First-principles data

formula, space group, case, theory, remark, result
cubic Ti3Sn, Pm-3m, "La dopant on a Ti site, substituted fraction x = 1/24", PBEsol, -, substitutional energy 1.06 eV
trigonal Pt3Pd2Zn4, P-3m1, -, PET-MAD-S 1.6 (machine-learned potential), -, bulk modulus B0 158 GPa
rhombohedral Pd4Ni, R-3m, "neutral Ni antisite on the Pd site (next to 3 Ni and 9 Pd), periodic cell with 35 atoms", r2SCAN, -, average outward displacement of the defect's nearest neighbors -0.039 angstrom; largest atomic shift in the host crystal 0.075 angstrom
hexagonal Ba3As2P, P-62m, "neutral O interstitial defect, periodic cell with 36 atoms", HSE06, -, calculated largest spacing between adjacent energy levels near the Fermi level 0.913 eV; calculated HOMO-LUMO energy gap ΔEHL 0.913 eV
monoclinic Pd5Se2, C2/c, -, MACE-MPA-0 (machine-learned potential), -, E_form -0.19 eV per atom
ScIn5Sb2Te4, P1, -, r2SCAN, -, E_form -0.45 eV per atom
monoclinic YCo4Ni8, C2/m, "neutral Y antisite on the Co site, periodic cell with 26 atoms", r2SCAN, -, average outward displacement of the defect's nearest neighbors 0.148 angstrom; largest atomic shift in the host crystal 0.294 angstrom
monoclinic Ca2RuAg3O6, C2/m, "Cd dopant on an Ag site (3-fold site), substituted fraction x = 1/9", HSE06, "not the ground state; doubtful: the k-mesh, or the interpolation on it, may be too coarse", calculated largest spacing between adjacent energy levels near the Fermi level 0.860 eV; calculated HOMO-LUMO energy gap ΔEHL 0.134 eV
corundum-type In2O3, R-3c, "Cu substituting for In, 1 in 12", r2SCAN, -, net spin magnetic moment per cell 2 Bohr magnetons; largest atomic spin magnetic moment 0.998 Bohr magnetons
Fe7Si, I4/mmm, "(100) surface, 9.8 Å film", HSE06, -, magnetic moment 2.38 μB/atom
rhombohedral MgPbS2(11-20) surface, R-3m, 7.8-Å-thick slab, r2SCAN+rVV10, -, ionization potential (IP) 5.36 eV
orthorhombic AgAlO2(1 0 0) surface, -, 5.3-Å-thick slab, r2SCAN, -, surface formation energy 0.76 J/m^2
rhombohedral Cu2SnBr6, R-3, "freestanding sheet, 1 layer thick", rVV10, -, electron affinity χ 5.96 eV
tetragonal BaIr2GaSn(1 0 0) surface, P4/nmm, 8.9-Å-thick slab, vdW-DF3-opt1, -, WF 3.65 eV
cubic Sc6Sn2N(1 1 1) surface, Fm-3m, 15.4-Å-thick slab, HSE12, -, calculated energy band gap 0.00 eV
AlInGa6As2Sb6, Cm, -, r2SCAN, -, density ρ 5.304 g/cm³; average distance from each atom to its closest neighbor 2.593 angstrom; unit-cell edge length a 29.29 angstrom; b-axis length 4.286 angstrom; lattice constant c 7.427 angstrom; β angle of the conventional unit cell 104.7 °
orthorhombic Ru2CoAl3, Fmmm, "Ga dopant on an Al site (next to 2 Co and 6 Ru), substituted fraction x = 1/12", optB86b-vdW, -, density of electronic states g(E) within roughly 0.4 eV on either side of the Fermi level 0.681 states/eV per atom
tetragonal BaLa2FeS5, I4/mcm, "Sb dopant on a Fe site, substituted fraction x = 1/4", HSEsol, -, net spin magnetic moment per cell 11 Bohr magnetons; largest atomic spin magnetic moment 3.388 Bohr magnetons
orthorhombic FeNiB, Ima2, -, PET-OMat-S (machine-learned potential), -, bulk modulus B0 239 GPa
orthorhombic Ba2Au3Zn4Sn, C222, "neutral Sn antisite on the Au site (4-fold site), pure-element reservoirs, 30-atom supercell", r2SCAN+SOC, doubtful: it includes the strain energy of another functional's geometry, energy of formation 0.11 eV
trigonal Mg6Pt2Ag(10-10) surface, P-3m1, 11.9-Å-thick slab, HSE06, doubtful: it includes the strain energy of another functional's geometry, surface formation energy 1.09 J/m^2
Ca2NiAgC, P4/mmm, "Li substituting for Ni, 25% Li", LDA, -, density of electronic states g(E) within roughly 0.4 eV on either side of the Fermi level 0.417 states/eV per atom
orthorhombic TaNb2Ru5, Pbam, -, PET-MAD-S 1.6 (machine-learned potential), -, bulk modulus B0 210 GPa
orthorhombic ScHf2Al3, Imma, -, r2SCAN, -, density ρ 7.117 g/cm³; average distance from each atom to its closest neighbor 2.949 angstrom; unit-cell edge length a 4.256 angstrom; b-axis length 8.305 angstrom; lattice constant c 12.75 angstrom; mean nearest-neighbour (NN) distance of hafnium for a coordination number of 12 2.978 angstrom